Calculated properties

| Compound | System | Functional | Remark | Result |
|---|---|---|---|---|
| aminated (001) surface of monoclinic HfO2 with bridging NH2 and OH densities of 3.8 and 3.8 nm⁻², respectively | reaction N-H* + MoCl5 → N-MoCl4* + HCl, 1.06 nm² supercell | r2SCAN+rVV10 | not checked against measurements; other bonds change too; the slab has a lower form | reaction energy from the separated reactants to the adsorbed products -2.40 eV; ΔE_rxn (separated reactants → separated products) -1.80 eV; reaction energy for desorption of the gaseous product 0.60 eV |
| clean (110) facet of Cu | reaction MoCl5 → MoCl4* + Cl*, 1.08 nm² supercell | r2SCAN+rVV10 | not checked against measurements | reaction energy from the separated reactants to the adsorbed products, with the surface annealed -5.97 eV |
| clean (0001) facet of Ru | reaction Ru(tmm)(CO)3 → Ru(tmm)(CO)2* + CO* (Ru(tmm)(CO)3 = tricarbonyl(trimethylenemethane)ruthenium) at a full inhibitor layer of butylsilane (bound by SiH3(nBu) → SiC4H10* + H2; 6.3 per nm²), less one molecule per cell,, 1.57 nm² supercell | optB88-vdW//r2SCAN+rVV10 | not checked against measurements; a spectator ligand has slipped on or left its metal; other bonds change too; the inhibitors move aside, over an unknown barrier; the reference layer relaxed to a lower form | reaction energy from the separated reactants to the adsorbed products 2.68 eV |
| clean TiN(100) | bis(ethylcyclopentadienyl)ruthenium adsorbed on a full inhibitor layer of CF3C2H4SH (bound by CF3C2H4SH → C3H4SF3* + ½ H2; 5.6 per nm²), 1.78 nm² supercell | transition-state theory on optB88-vdW//r2SCAN+rVV10 | not checked against measurements; with estimated vibrations | Arrhenius activation energy for molecular desorption (250 °C) 0.82 eV; log10 of the rate coefficient for molecular desorption in s⁻¹ at 150 °C 8.4; log10 of the rate coefficient for molecular desorption in s⁻¹ at 250 °C 10.3; log10 of the rate coefficient for molecular desorption in s⁻¹ at 350 °C 11.6 |
| amorphous MoO3 with 4.1 OH per nm² (a model of molybdenum's native oxide) | reaction O-H* + Ru(EtCp)2 → O-Ru(EtCp)* + EtCpH (Ru(EtCp)2 = bis(ethylcyclopentadienyl)ruthenium) at a full inhibitor layer of (dimethylamino)trimethylsilane (bound by SiMe3(NMe2) + H* → SiC3H9* + C2H7N; 2.7 per nm²), 1.46 nm² cell, gas at 10 Pa | transition-state theory on r2SCAN+rVV10 | not checked against measurements; a surface atom is drawn up, over an unknown barrier; an unconfirmed saddle; one patch of a glass that a learned potential made; with estimated vibrations | log10 of the prefactor of the reaction from the adsorbed state in s⁻¹ at 250 °C 13.2 |
| amorphous Al2O3 surface with 7.2 F atoms per nm² | reaction F* + Hf(MeCp)2Me(OMe) → Me* + Hf(MeCp)2F(OMe) (Hf(MeCp)2Me(OMe) = methoxo(methyl)bis(methylcyclopentadienyl)hafnium), A = 2.22 nm², P = 10 Pa | transition-state theory on HSE06-D3(BJ)//r2SCAN+rVV10 | r2SCAN+rVV10 missed its lab check on sticking probabilities; a lower path may exist; an unconfirmed saddle; one patch of a glass that a learned potential made; the slab has a lower form; with estimated vibrations | log10(k/s⁻¹) from the adsorbed state at 250 °C -3.2 |
| Si(100)-(2×1) with H-Si-Si-H surface dimers (one H per dimer atom) | H2 adsorbed on a full inhibitor layer of butylphosphonic acid (bound by BuPO3H2 + H* → PC4H10O3* + H2; 5.1 per nm²), 1.18 nm² supercell | transition-state theory on optB88-vdW//r2SCAN+rVV10 | r2SCAN+rVV10 missed its lab check on layers' densities and losses | log10 of the rate coefficient for molecular desorption in s⁻¹ at 150 °C 12.0; log10 of the rate coefficient for molecular desorption in s⁻¹ at 250 °C 12.0; log10 of the rate coefficient for molecular desorption in s⁻¹ at 350 °C 12.0; log10 of the rate coefficient for molecular desorption in s⁻¹ at 450 °C 12.0 |
| amorphous TiO2 with an OH density of 4.1 nm⁻² and an adsorbed O-Ru(dmpd)* left by O-H* + Ru(dmpd)2 with loss of Hdmpd | H2 adsorbed, 1.46 nm² supercell | HSE06-D3(BJ)//r2SCAN+rVV10 | not checked against measurements; one patch of a glass that a learned potential made; the precursor's own reaction is doubtful | molecular adsorption energy (negative if bound) -0.54 eV |
| amorphous SiO2 with 4.1 OH per 100 Å² of surface | reaction O-H* + LaCp3 → O-La(C5H5)2* + CpH (LaCp3 = tris(cyclopentadienyl)lanthanum) at a full inhibitor layer of (dimethylamino)trimethylsilane (bound by SiMe3(NMe2) + H* → SiC3H9* + C2H7N; 2.8 per nm²), A = 1.45 nm², P = 10 Pa | transition-state theory on rev-vdW-DF2//r2SCAN+rVV10 | not checked against measurements; a spectator ligand has slipped on or left its metal; one patch of a glass that a learned potential made; the slab has a lower form; with estimated vibrations | log10(k/s⁻¹) from the adsorbed state at 250 °C -15.4 |
| W(110), with half a layer of O in threefold hollows (2×1) | tricarbonyl(trimethylenemethane)ruthenium adsorbed on a full inhibitor layer of aniline (bound by aniline → C6H6N* + ½ H2; 3.5 per nm²), 1.70 nm² cell, gas at 10 Pa | transition-state theory on rev-vdW-DF2//r2SCAN+rVV10 | not checked against measurements; with estimated vibrations | log10 of the equilibrium fractional coverage by the intact molecule at 250 °C, ignoring reactions -10.9 |
| disordered RuO2 layer on Ru(0001), with 3.8 OH per nm² (a model of ruthenium's native oxide) | reaction Hf(NEtMe)4 → C12H31HfN4* + H* (by C-H scission; Hf(NEtMe)4 = tetrakis(ethylmethylamido)hafnium), 1.57 nm² cell | r2SCAN+rVV10 | a structure isn't fully relaxed; one patch of a glass that a learned potential made | d_TS(C–H) of the bond cleaved in the reaction 1.61 Å; lower bound for the imaginary normal-mode frequency of the first-order saddle point 443 1/cm |
| amorphous InGaZnO4 with 6.9 OH per nm² | reaction HfCp(NMe2)3 → Hf(C5H5)(NMe2)2* + NMe2* (with further changes of bonds; HfCp(NMe2)3 = (cyclopentadienyl)tris(dimethylamido)hafnium), 1.16 nm² cell, gas at 10 Pa | transition-state theory on ωB97M-V//r2SCAN+rVV10 | r2SCAN+rVV10 missed its lab check on sticking probabilities; a lower path may exist; crowded by its periodic images; one patch of a glass that a learned potential made; other bonds change too; the product can fall back, so it assumes a further step that takes 1 s; the slab has a lower form; with estimated vibrations | common logarithm of the net per-site reaction rate in s⁻¹ at 150 °C, competition from other reactions ignored -14.1; common logarithm of the net per-site reaction rate in s⁻¹ at 250 °C, competition from other reactions ignored -11.4; common logarithm of the net per-site reaction rate in s⁻¹ at 350 °C, competition from other reactions ignored -9.5; common logarithm of the net per-site reaction rate in s⁻¹ at 450 °C, competition from other reactions ignored -9.4 |
| clean (110) facet of Mo | reaction C2F3O* + H2 → C2HF3O + H* at a full inhibitor layer of CF3COOH (bound by CF3COOH → C2OF3* + O* + ½ H2; 3.9 per nm²), 1.54 nm² supercell | r2SCAN+rVV10 | this method missed its lab check on layers' densities and losses | reaction energy from the separated reactants to the adsorbed products -0.67 eV; ΔE_rxn (separated reactants → separated products) 1.40 eV; reaction energy for desorption of the gaseous product 2.07 eV |
| native oxide of Co metal (wurtzite CoO(0001) model, 5.7 bridging OH groups per nm²) | MoO2Br2 adsorbed, 1.40 nm² supercell | rev-vdW-DF2//r2SCAN+rVV10 | not checked against measurements; includes a rearrangement of the surface; this method nearly closes the oxide's gap | molecular adsorption energy (negative if bound) -2.76 eV |
| clean CoSi2(111) terminated by a Si-Co-Si trilayer | MoCl5 adsorbed on a full inhibitor layer of aniline (bound by aniline → C6H6N* + H*; 3.6 per nm²), less one molecule per cell,, 1.10 nm² supercell | rev-vdW-DF2//r2SCAN+rVV10 | not checked against measurements; includes a rearrangement of the surface | molecular adsorption energy (negative if bound) -1.80 eV |
| uncovered Cu(111) compared with a SiOCH surrogate, methylated amorphous SiO2 carrying 2.8 Si-bound CH3 and 1.4 OH per nm² | initial uptake of bis(hexafluoroacetylacetonato)copper with no inhibitor, precursor pressure of 10 Pa | transition-state theory on optB88-vdW//r2SCAN+rVV10 (no better than guessing on published processes) | r2SCAN+rVV10 missed its lab check on sticking probabilities; first steps on ideal surfaces, not a film's selectivity; one patch of a glass that a learned potential made; the limits are for a further step that takes 1 s or no time; the slab may have a lower form; this approach missed its lab check on selectivity; uptake on Cu(111) may be too high | lower limit of the common logarithm of the Cu(111)-to-SiOCH uptake-rate ratio at 150 °C 0.0; lower limit of the common logarithm of the Cu(111)-to-SiOCH uptake-rate ratio at 350 °C 3.3; log10(uptake rate on Cu(111) / uptake rate on SiOCH) at 150 °C, upper limit 4.5; log10(uptake rate on Cu(111) / uptake rate on SiOCH) at 350 °C, upper limit 5.0 |
| bare Co(0001) versus amorphous SiO2 with 4.1 OH per nm² | initial uptake of bis(acetylacetonato)dicarbonylruthenium with no inhibitor, precursor at 10 Pa | transition-state theory on r2SCAN+rVV10 (no better than guessing on published processes) | this method missed its lab check on sticking probabilities; first steps on ideal surfaces, not a film's selectivity; one patch of a glass that a learned potential made; the limits are for a further step that takes 1 s or no time; the slab has a lower form; this approach missed its lab check on selectivity; uptake on Co(0001) may be too high; uptake on SiO2 is rough | lower limit of the common logarithm of the Co(0001)-to-SiO2 uptake-rate ratio at 150 °C 5.9; log10(uptake rate on Co(0001) / uptake rate on SiO2) at 150 °C, upper limit 11.0 |
| amorphous WO3 with 4.1 OH per nm² (a model of tungsten's native oxide), carrying the product of O-H* + Ru(acac)2(CO)2 → O-Ru(acac)(CO)2* + Hacac | H2 adsorbed, A = 1.46 nm², P = 10 Pa | transition-state theory on optB88-vdW//r2SCAN+rVV10 | not checked against measurements; one patch of a glass that a learned potential made; the precursor's own reaction is doubtful | log10 of the equilibrium fractional coverage by the intact molecule at 250 °C, ignoring reactions -8.2 |
| β-Si3N4(0001) with 6.0 OH and 6.0 NH per nm², carrying the product of O-H* + RuCpEt(CO)2 → O-Ru(C5H5)(CO)2* + C2H6 | reaction Ru(C5H5)(CO)2* + H2 → RuH(C5H5)(CO)2* + H* (with that H on an atom that held the fragment), 1.50 nm² supercell | r2SCAN+rVV10 | not checked against measurements; the slab has a lower form | surface reaction barrier starting from the adsorbed state 1.45 eV; transition-state level, with the zero of energy at the separated reactants 1.37 eV |
| clean (0001) facet of Co | reaction Hf(NMe2)4 → Hf(NMe2)3* + NMe2* (Hf(NMe2)4 = tetrakis(dimethylamido)hafnium) at a full inhibitor layer of butanal (bound by butanal → C4H7O* + ½ H2; 6.1 per nm²), less one molecule per cell,, A = 1.47 nm², P = 10 Pa | transition-state theory on rev-vdW-DF2//r2SCAN+rVV10 | not checked against measurements; a structure isn't fully relaxed; from a constrained structure, not a true saddle; the reference layer relaxed to a lower form; with estimated vibrations | log10(k/s⁻¹) from the adsorbed state at 250 °C -28.6 |
| La2O3(0001) (hexagonal, hydroxylated, 10.0 OH/nm²) | HfCl4 adsorbed on a full inhibitor layer of butanethiol (bound by BuSH + OH* → C4H9S* + H2O; 5.8 per nm²), less one molecule per cell,, A = 1.20 nm², P = 10 Pa | transition-state theory on r2SCAN+rVV10 | not checked against measurements; the slab has a lower form; the surface has many forms, and lower ones may exist; with estimated vibrations | log10 of the equilibrium fractional coverage by the intact molecule at 250 °C, ignoring reactions -8.1 |